Calculated properties

Calculations on K2CsOBr (space group P4/mmm) with GAM yield a Hill shear modulus of 10.42 GPa, a Young's modulus (Voigt–Reuss–Hill average) of 26.01 GPa, a C11 of 37.79 GPa, a C12 of 12.30 GPa and a C13 of 6.51 GPa.

With PET-OMAD-S (machine-learned potential), we obtain for InAl5As3P3 (space group P3m1) (-1% (0001) biaxial strain) (remark: without LO-TO splitting) a highest Γ-point phonon frequency of 448 cm-1.

With PET-MAD-S 1.6 (machine-learned potential), we obtain for Hf6Se5S (space group P-62m) a polycrystalline shear wave velocity of 2.662 km s⁻¹ and an elastic Debye temperature θD of 330.7 K.

With HSE06, we obtain for Rb4AlGa3Si2Ge2 (space group Imm2) (+2.4% uniaxial strain along [001], other dimensions held) a theoretical Eg^dir of 0.650 eV.

With PET-MAD-S 1.6 (machine-learned potential), we obtain for TiNbAl (space group P63/mmc) a bulk modulus B0 of 134 GPa.

Calculations on SeO2 (space group P212121) with PBEsol (remark: without LO-TO splitting) yield a highest Γ-point phonon frequency of 912 cm-1.

Calculations on TiPb2O6 (space group P-31m) with TM yield a cell volume per atom of 12.5 Å³ per atom.

With PBEsol, we obtain for Li4RaSb2 (space group R-3m) an effective mass of electrons of 0.33 m₀.

With HSE06, we obtain for ordered Mg0.5Cd0.25Hg0.25S0.75Se0.25 (space group Pm) a cell volume per atom of 25.0 Å³ per atom.

Calculations on TaMoPt2 (space group Cmmm) with PBEsol yield a bulk modulus B0 of 286 GPa.

Calculations on Zn2SiO4 (space group I-42m) with HSE06 yield a ΔEf of -2.18 eV per atom. In the lab, Zn2SiO4 (R-3) shows a formation enthalpy of -1636.7 kJ/mol (298 K).

Calculations on ScGaN2 (space group P4/nmm) (on the lattice of ScInN2) with M06-SX yield a theoretical Eg^dir of 2.188 eV.